Calculated properties

optB88-vdW//rev-vdW-DF2 predicts that CH2C(O)O adsorbed on Ir(111) already carrying 9.7 O adatoms per square nanometre (slab area 1.03 × 10⁻¹⁴ cm² per cell) (remark: the same calculation in rev-vdW-DF2 missed its lab check on clean surfaces; the layer rearranges into a higher form than its reference, and a lower one may exist; the search may have missed a lower arrangement of the layer) has an E_f [CH4(g)/H2O(g)/H2(g) reference] of 3.39 eV and a shift in adsorption energy vs. the clean surface (positive if weaker) of 1.19 eV.
RPBE//r2SCAN+rVV10 predicts that the reaction O-H* + O-SiH2(NHtBu)* → (O)2SiH2* + tBuNH2 (later ligand exchange; following O-H* + SiH2(NHtBu)2 → O-SiH2(NHtBu)* + tBuNH2; the grafted Si is bonded to one O of the surface) on amorphous InGaZnO4 with an areal OH density of 6.9 groups/nm² (slab model with a 1.16 nm² lateral cell) (remark: r2SCAN+rVV10 missed its lab check on barriers; may be largely strain; one patch of a glass that a learned potential made; the saddle covers only part of the step) has an energy barrier of 0.58 eV and a reverse reaction barrier relative to the adsorbed product state of -0.04 eV.
rev-vdW-DF2 predicts that the reaction Ni(EtCp)* → Ni(cyclo[C(CHCH3)CHCHCHCH])* + H* on Ni-terminated δ-Ni2Si(100) (axes b < a < c) (remark: the barrier may be too low, as DFT didn't follow the whole path) has a breaking C-H bond distance at the TS of 1.55 Å, an absolute value of the transition-state imaginary frequency, frozen slab of 861 cm^-1, a Bader charge on the adsorbate in the transition state (net) of -0.25 e and a ZPE correction to the forward barrier of -0.11 eV.
r2SCAN + a Boltzmann size-effect model gives dihafnium silicide (Hf2Si) in I4/mcm (single-crystalline, (110) top surface, in-plane current with I ⟂ [001], specularity parameter p = 0 at all surfaces) (remark: not checked against measurements; its bulk resistivity comes from a calculation that missed its lab check) a ρ(295 K) of a square wire, w = h = 5 nm of 90.7 μΩ-cm, a ρ(295 K) of a square wire, w = h = 10 nm of 62.5 μΩ-cm and a ρ(295 K) of a square wire, w = h = 20 nm of 47.9 μΩ-cm.